DFT results

Within r²SCAN+rVV10, ordered AuTlI1.5Br2.5 (space group P1) is found to have a hole mass (harmonic mean over directions) of 1.316 m_e, a highest zone-centre vibration of the computed cell of 238.9 cm⁻¹ and an energy of mixing from AuTlBr4 and AuTlI4 in the C2/m structure of -1.857 meV/atom. Cs2NaSbSe4 (space group I-42m) was studied in vdW-DF3-opt1 (remark: doubtful), where its hole mass (harmonic mean over directions) equals 0.624 m_e. RbBaSb (space group F-43m) was studied in DFT (PBEsol) (remark: doubtful), where its hole mass (harmonic mean over directions) equals 1.003 m_e. Within HSE06 hybrid DFT, Ca2Zr3O8 (calcium zirconium oxide) (space group C2/m) (remark: doubtful) is found to have a hole mass (harmonic mean over directions) of 1.938 m_e. Within N12, CsRb2Br3 (cesium rubidium bromide) (space group P-3m1) is found to have a hole mass (harmonic mean over directions) of 1.625 m_e, a shear modulus (Hill average) of 6.06 GPa, a Young's modulus (Hill average) of 15.37 GPa, an elastic constant C11 of 18.38 GPa and an elastic constant C12 of 6.12 GPa. Within r²SCAN+rVV10, WMo2STe3Se2 (space group Cm) is found to have a hole mass (harmonic mean over directions) of 1.203 m_e, a highest zone-centre vibration of the computed cell of 376.0 cm⁻¹ and an energy of mixing from WMo2SSe5 and WMo2STe5 in the Cm structure of 8.474 meV/atom. Within r2SCAN meta-GGA, ordered PbZnS0.5Se1.5 (space group R3m) is found to have a hole mass (harmonic mean over directions) of 0.588 m_e. PbB2ZrS3O3 (space group P1) was studied in DFT-LDA, where its hole mass (harmonic mean over directions) equals 1.173 m_e and its energy of mixing from PbB2ZrO6 and PbB2ZrS6 in the R-3 structure equals -11.00 meV/atom. TiSi3C4 (space group R3m) was studied in GFN1-xTB (tight binding), where its hole mass (harmonic mean over directions) equals 1.169 m_e. Within r2SCAN meta-GGA, Mg2Ta2O7 (space group C2/m) is found to have a hole mass (harmonic mean over directions) of 1.590 m_e. Ga3AlAs2Sb2 (space group Pmm2) was studied in SCAN+rVV10 (remark: doubtful: the gap is so narrow that the bands may be inverted), where its hole mass (harmonic mean over directions) equals 0.072 m_e. Cs2SeS2 (space group Cmc21) was studied in DFT-LDA, where its hole mass (harmonic mean over directions) equals 1.677 m_e. Within DFT (PBEsol), BaSr2Pb3Se6 (barium strontium lead selenide) (space group C2/m) is found to have a hole mass (harmonic mean over directions) of 0.327 m_e, a shear modulus (Hill average) of 26.05 GPa, a Young's modulus (Hill average) of 66.15 GPa, a highest zone-centre vibration of the computed cell of 145.9 cm⁻¹, a Poisson's ratio (Hill average) of 0.270 and a longitudinal speed of sound in a polycrystal of 3.573 km/s. Within r²SCAN+D3(BJ)-ATM, IrPTe (space group P213) is found to have a hole mass (harmonic mean over directions) of 0.347 m_e. ScCuSe2 (space group P-421m) was studied in GAM, where its hole mass (harmonic mean over directions) equals 0.663 m_e, its shear modulus (Hill average) equals 24.02 GPa, its Young's modulus (Hill average) equals 62.56 GPa, its elastic constant C11 equals 82.44 GPa and its elastic constant C12 equals 38.82 GPa. Na2HgBr4 (sodium mercury bromide) (space group Cmmm) was studied in BEEF-vdW (remark: doubtful), where its hole mass (harmonic mean over directions) equals 1.919 m_e. Fr2MoOBr5 (space group I4mm) was studied in r2SCAN meta-GGA, where its hole mass (harmonic mean over directions) equals 2.623 m_e and its largest spin moment on one atom equals 0.474 μB. In4AlGaP2As4 (space group Cm) was studied in r²SCAN+D3(BJ), where its hole mass (harmonic mean over directions) equals 0.142 m_e and its energy of mixing from In2AlPAs2 and In2GaPAs2 in the P3m1 structure equals 0.750 meV/atom. AlNbO4 (aluminum niobium oxide) (space group Pnc2) was studied in r2SCAN meta-GGA (remark: doubtful), where its hole mass (harmonic mean over directions) equals 2.017 m_e. Within WC, Sr2SiO4 (space group I4/mmm) is found to have a hole mass (harmonic mean over directions) of 1.162 m_e. CaMgHfZrN4 (space group P2/m) was studied in DFT-LDA, where its hole mass (harmonic mean over directions) equals 0.390 m_e and its energy of mixing from Mg2HfZrN4 and Ca2HfZrN4 in the P2/m structure equals 39.04 meV/atom. CaSnSe2 (calcium tin selenide) (space group R-3m) was studied in r2SCAN meta-GGA, where its hole mass (harmonic mean over directions) equals 0.273 m_e, its shear modulus (Hill average) equals 30.81 GPa, its Young's modulus (Hill average) equals 77.25 GPa, its elastic constant C11 equals 88.72 GPa and its elastic constant C12 equals 27.20 GPa. PbBiO2F (space group P21/m) was studied in EV93 (remark: doubtful), where its hole mass (harmonic mean over directions) equals 2.117 m_e. Within TM, Ag2CaSiTe4 (space group I-42m) is found to have a hole mass (harmonic mean over directions) of 0.440 m_e. chalcopyrite-type NaPN2 was studied in DFT-LDA (remark: doubtful), where its hole mass (harmonic mean over directions) equals 1.494 m_e. defect chalcopyrite MgGa2Se4 was studied in r2SCAN meta-GGA, where its hole mass (harmonic mean over directions) equals 0.953 m_e. BiSc3In2N6 (bismuth scandium indium nitride) (space group P3m1) was studied in r2SCAN meta-GGA, where its hole mass (harmonic mean over directions) equals 0.640 m_e. Within r2SCAN meta-GGA, KIBr2 (space group P63/mmc) is found to have a hole mass (harmonic mean over directions) of 1.991 m_e. ordered Mg0.4Zn0.6S0.4Se0.6 (space group R3m) was studied in r2SCAN meta-GGA, where its hole mass (harmonic mean over directions) equals 0.436 m_e. Within TASK, B5N4P (space group I-4) is found to have a hole mass (harmonic mean over directions) of 0.494 m_e. TlPS2Se2 (space group C2) was studied in r2SCAN meta-GGA, where its hole mass (harmonic mean over directions) equals 0.628 m_e. K2BaMoWO8 (space group R3m) was studied in WC (remark: doubtful), where its hole mass (harmonic mean over directions) equals 3.889 m_e.